Computed values

r2SCAN gives a-InGaZnO4 (cooled at 3 K/ps) with interstitial H (charge -1, with H bonded to Zn at 1.76 Å, Zn at 1.88 Å, In at 2.09 Å, and 2.49 Å from the nearest O) (remark: a learned potential made the glass; this method's wavenumbers just missed their lab check) a largest harmonic wavenumber of the hydrogen vibrations of 1187 1/cm and a Bader net charge on hydrogen of -0.46 e.
r2SCAN predicts that interstitial H in a non-crystalline In-Ga-Zn mixed oxide (In:Ga:Zn = 2:3:1 by moles of metal) (charge -1, with H bonded to Zn at 1.56 Å, and 2.58 Å from the nearest O) (remark: a learned potential made the glass; this method's wavenumbers just missed their lab check) has a largest harmonic wavenumber of the hydrogen vibrations of 1723 1/cm and a Bader net charge on hydrogen of -0.41 e.
r2SCAN predicts that H_i in a-Ga2O3 (charge -1, with H bonded to Ga at 1.58 Å, Ga at 2.06 Å, and 2.49 Å from the nearest O) (remark: a learned potential made the glass; this method's wavenumbers just missed their lab check) has a largest harmonic wavenumber of the hydrogen vibrations of 1857 1/cm and a Bader net charge on hydrogen of -0.43 e.
r2SCAN predicts that interstitial H in non-crystalline In-Ga oxide of metal ratio In:Ga = 1:5 (charge -1, with H bonded to Ga at 1.62 Å, In at 2.02 Å, and 2.61 Å from the nearest O) (remark: a learned potential made the glass; this method's wavenumbers just missed their lab check) has a largest harmonic wavenumber of the hydrogen vibrations of 1730 1/cm and a Bader net charge on hydrogen of -0.44 e.
r2SCAN predicts that one H sitting in an O vacancy of amorphous In-Zn oxide having In:Zn = 5:1 (charge +1, with H bonded to Zn at 1.68 Å, In at 1.99 Å, and 2.73 Å from the nearest O) (remark: a learned potential made the glass; this method's wavenumbers just missed their lab check) has a largest harmonic wavenumber of the hydrogen vibrations of 1323 1/cm and a Bader net charge on hydrogen of -0.46 e.
r2SCAN gives interstitial H in non-crystalline Ga-Zn oxide of metal ratio Ga:Zn = 1:1 (charge -1, with H bonded to Zn at 1.62 Å, Zn at 1.69 Å, and 2.52 Å from the nearest O) (remark: a learned potential made the glass; this method's wavenumbers just missed their lab check) a largest harmonic wavenumber of the hydrogen vibrations of 1734 1/cm and a Bader net charge on hydrogen of -0.40 e.
r2SCAN gives one H atom captured in an O vacancy in a-InGaZnO_x (In:Ga:Zn = 1:4:1) (charge +1, with H bonded to Ga at 1.60 Å, and 2.68 Å from the nearest O) (remark: a learned potential made the glass; this method's wavenumbers just missed their lab check) a largest harmonic wavenumber of the hydrogen vibrations of 1701 1/cm and a Bader net charge on hydrogen of -0.45 e.
r2SCAN predicts that one H atom captured in an O vacancy in a-InGaZnO_x (In:Ga:Zn = 10:1:1) (charge -1, with H bonded to In at 1.90 Å, In at 2.00 Å, and 2.58 Å from the nearest O) (remark: a learned potential made the glass; this method's wavenumbers just missed their lab check) has a largest harmonic wavenumber of the hydrogen vibrations of 1380 1/cm and a Bader net charge on hydrogen of -0.47 e.
r2SCAN predicts that interstitial H in non-crystalline In-Ga oxide of metal ratio In:Ga = 2:1 (charge -1, with H bonded to Ga at 1.81 Å, In at 1.83 Å, and 2.46 Å from the nearest O) (remark: a learned potential made the glass; this method's wavenumbers just missed their lab check) has a largest harmonic wavenumber of the hydrogen vibrations of 1630 1/cm and a Bader net charge on hydrogen of -0.47 e.
r2SCAN gives one H sitting in an O vacancy of amorphous In-Zn oxide having In:Zn = 2:1 (charge +1, with H bonded to In at 1.82 Å, In at 2.27 Å, and 2.81 Å from the nearest O) (remark: a learned potential made the glass; this method's wavenumbers just missed their lab check) a largest harmonic wavenumber of the hydrogen vibrations of 1466 1/cm and a Bader net charge on hydrogen of -0.45 e.
r2SCAN predicts that interstitial H in a non-crystalline In-Ga-Zn mixed oxide (In:Ga:Zn = 2:1:2 by moles of metal) (charge -1, with H bonded to Zn at 1.83 Å, In at 1.88 Å, and 2.54 Å from the nearest O) (remark: a learned potential made the glass; this method's wavenumbers just missed their lab check) has a largest harmonic wavenumber of the hydrogen vibrations of 1378 1/cm and a Bader net charge on hydrogen of -0.43 e.
r2SCAN gives one H sitting in an O vacancy of amorphous Ga-Zn oxide having Ga:Zn = 2:1 (charge -1, with H bonded to Ga at 1.62 Å, and 2.58 Å from the nearest O) (remark: a learned potential made the glass; this method's wavenumbers just missed their lab check) a largest harmonic wavenumber of the hydrogen vibrations of 1640 1/cm and a Bader net charge on hydrogen of -0.48 e.
r2SCAN gives interstitial H in non-crystalline In-Ga oxide of metal ratio In:Ga = 1:2 (charge -1, with H bonded to Ga at 1.65 Å, Ga at 1.87 Å, and 2.40 Å from the nearest O) (remark: a learned potential made the glass; this method's wavenumbers just missed their lab check) a largest harmonic wavenumber of the hydrogen vibrations of 1563 1/cm and a Bader net charge on hydrogen of -0.45 e.
r2SCAN predicts that interstitial H in non-crystalline In-Ga oxide of metal ratio In:Ga = 3:1 (charge -1, with H bonded to In at 1.82 Å, In at 1.94 Å, and 2.36 Å from the nearest O) (remark: a learned potential made the glass; this method's wavenumbers just missed their lab check) has a largest harmonic wavenumber of the hydrogen vibrations of 1654 1/cm and a Bader net charge on hydrogen of -0.43 e.
r2SCAN predicts that one H sitting in an O vacancy of amorphous In-Zn oxide having In:Zn = 1:3 (charge +1, with H bonded to Zn at 1.61 Å, Zn at 2.04 Å, In at 2.31 Å, and 2.66 Å from the nearest O) (remark: a learned potential made the glass; this method's wavenumbers just missed their lab check) has a largest harmonic wavenumber of the hydrogen vibrations of 1551 1/cm and a Bader net charge on hydrogen of -0.44 e.
r2SCAN predicts that substitutional hydrogen on an oxygen site (H_O) in amorphous In2O3 (charge +1, with H bonded to In at 1.88 Å, In at 2.17 Å, and 2.81 Å from the nearest O) (remark: a learned potential made the glass; this method's wavenumbers just missed their lab check) has a largest harmonic wavenumber of the hydrogen vibrations of 1191 1/cm and a Bader net charge on hydrogen of -0.46 e.
r2SCAN gives one H atom captured in an O vacancy in a-InGaZnO_x (In:Ga:Zn = 3:2:1) (charge +1, with H bonded to Ga at 1.75 Å, In at 2.16 Å, In at 2.36 Å, and 2.44 Å from the nearest O) (remark: a learned potential made the glass; this method's wavenumbers just missed their lab check) a largest harmonic wavenumber of the hydrogen vibrations of 1204 1/cm and a Bader net charge on hydrogen of -0.48 e.
r2SCAN gives one H sitting in an O vacancy of amorphous Ga-Zn oxide having Ga:Zn = 5:1 (charge +1, with H bonded to Ga at 1.56 Å, Zn at 2.17 Å, and 2.45 Å from the nearest O) (remark: a learned potential made the glass; this method's wavenumbers just missed their lab check) a largest harmonic wavenumber of the hydrogen vibrations of 1932 1/cm and a Bader net charge on hydrogen of -0.43 e.
r2SCAN predicts that interstitial H in a non-crystalline In-Ga-Zn mixed oxide (In:Ga:Zn = 1:2:1 by moles of metal) (charge -1, with H bonded to Ga at 1.65 Å, In at 2.07 Å, and 2.84 Å from the nearest O) (remark: a learned potential made the glass; this method's wavenumbers just missed their lab check) has a largest harmonic wavenumber of the hydrogen vibrations of 1599 1/cm and a Bader net charge on hydrogen of -0.46 e.
r2SCAN gives an O vacancy holding one H in amorphous In-Ga-Zn oxide (In:Ga:Zn = 4:2:3) (charge +1, with H bonded to In at 1.89 Å, In at 2.00 Å, and 2.77 Å from the nearest O) (remark: a learned potential made the glass; this method's wavenumbers just missed their lab check) a largest harmonic wavenumber of the hydrogen vibrations of 1248 1/cm and a Bader net charge on hydrogen of -0.45 e.
r2SCAN predicts that interstitial H in amorphous In-Ga-Zn oxide (In:Ga:Zn = 1:1:2) (charge -1, with H bonded to Zn at 1.71 Å, Ga at 1.74 Å, and 2.51 Å from the nearest O) (remark: a learned potential made the glass; this method's wavenumbers just missed their lab check) has a largest harmonic wavenumber of the hydrogen vibrations of 1378 1/cm and a Bader net charge on hydrogen of -0.45 e.